Relaxed structures from a DFT study of the reaction H2O* + O* → 2 OH* on Al/Rh-terminated RhAl(110) precovered with 8.9 O per nm²

They can include metastable forms and reference structures, such as a clean host or a free molecule. Learned potentials proposed many of the starting structures, and made any amorphous part.

A slab (Al32O9Rh32), relaxed in rev-vdW-DF2 with the first 32 atoms held:
73
Lattice="10.3569 0 0 -3.4523 9.7646 0 0 0 22.5" pbc="T T F"
Rh 0.863 1.221 6
Al 3.452 1.221 6
Rh 6.042 1.221 6
Al 8.631 1.221 6
Al 0 3.662 6
Rh 2.589 3.662 6
Al 5.178 3.662 6
Rh 7.768 3.662 6
Rh -0.863 6.103 6
Al 1.726 6.103 6
Rh 4.315 6.103 6
Al 6.905 6.103 6
Al -1.726 8.544 6
Rh 0.863 8.544 6
Al 3.452 8.544 6
Rh 6.042 8.544 6
Al 0 0 8.114
Rh 2.589 0 8.114
Al 5.178 0 8.114
Rh 7.768 0 8.114
Rh -0.863 2.441 8.114
Al 1.726 2.441 8.114
Rh 4.315 2.441 8.114
Al 6.905 2.441 8.114
Al -1.726 4.882 8.114
Rh 0.863 4.882 8.114
Al 3.452 4.882 8.114
Rh 6.042 4.882 8.114
Rh -2.589 7.324 8.114
Al 0 7.324 8.114
Rh 2.589 7.324 8.114
Al 5.179 7.324 8.114
Rh -0.865 6.106 10.136
Rh 0.876 1.194 10.17
Al 3.437 1.224 10.222
Rh 6.021 1.241 10.172
Al 8.622 1.209 10.169
Al 0.012 3.657 10.231
Rh 2.6 3.671 10.203
Rh 7.767 3.653 10.216
Al 1.74 6.096 10.174
Rh 4.353 6.09 10.154
Al 6.928 6.111 10.249
Rh 0.869 8.542 10.191
Rh 6.084 8.534 10.194
Al 3.46 8.553 10.202
Al 5.17 3.656 10.259
Al -1.729 8.518 10.287
Rh 9.498 2.349 12.1
Rh 4.28 2.381 12.148
Rh 6.046 4.909 12.14
Rh 0.744 5.041 12.134
Rh 2.672 7.262 12.086
Rh 4.357 9.754 12.106
Rh 2.603 0.021 12.164
Rh -2.399 7.099 12.259
Al 0.086 7.449 12.484
Al 6.905 2.464 12.597
Al 3.332 4.711 12.632
Al 6.929 9.568 12.644
Al -1.461 4.765 13.288
O 4.289 6.027 13.415
O 0.649 1.271 13.49
O 5.752 1.441 13.527
O 7.398 3.882 13.591
O 0.607 8.741 13.628
Al 1.169 2.944 13.686
O 2.872 3.342 13.708
Al 4.801 7.693 13.674
O 6.501 8.143 13.67
Al 2.203 9.465 13.691
O -0.051 4.109 14.23
O 3.616 8.74 14.437
